DFT results

cinnabar-type cadmium(II) telluride(101̄0) surface, 17.0 Å film | MACE-MPA-0 (machine-learned potential) | surface energy σ 0.34 J m-2
MgZn₂O₃(001) surface [Immm], 9.0 Å film | PBE | surface energy σ 1.80 J m-2
HgP₄(010) surface [P2₁/c], 13.0 Å film | PET-OMAD-S (machine-learned potential) | surface energy σ 0.61 J m-2
Co₂Cu(001) surface [P2/m], 18.5 Å film | PBE | surface energy σ 1.62 J m-2
BiSbSe3 [Pnma], (100) surface, 17.4 Å film | r2SCAN (remark: doubtful: it includes the strain energy of another functional's geometry) | surface energy σ 0.09 J m-2
corundum-type diindium trioxide(0001) surface [R3̄c], 9.8 Å film | LDA (remark: doubtful: it includes the strain energy of another functional's geometry) | surface energy σ 1.29 J m-2
BaAg2S2 [P-3m1], (11-20) surface, 8.8 Å film | SevenNet-0 (machine-learned potential) | surface energy σ 0.38 J m-2
tetragonal CsO2 [I4/mmm], (001) surface, 14.3 Å film | PBE | surface energy σ 0.12 J m-2